DFT results

a (102)-oriented tetragonal MgMnGa2 surface (P4/mmm) was studied in r2SCAN, where its electron work function equals 4.10 eV.